Simulation summary

crystal  symmetry  method  result
Ta2NiP  Amm2  r²SCAN  electrons per atom (filled shells, Ta 5d) 4.1; band centre from the Fermi level (filled shells, Ta 5d) -2.87 eV; electrons per atom (filled shells, Ni 3d) 8.7; band centre from the Fermi level (filled shells, Ni 3d) -2.75 eV; electrons per atom (filled shells, P 3p) 3.7; band centre from the Fermi level (filled shells, P 3p) -5.60 eV
WO2Cl2  Pmc21, #26  r2SCAN+rVV10  mean electron effective mass 0.75 electron masses